Formula  Space group  System  Functional  Remark  Result
scheelite-type calcium molybdate  -  [110]–[001] shear strain: +4.5%  PBEsol  doubtful  hole effective mass (harmonic mean over directions) 2.100 m_0
Co7 Ni2 Rh1  P3m1, trigonal  -  PBEsol  -  net magnetic moment μ 1.32 μB per atom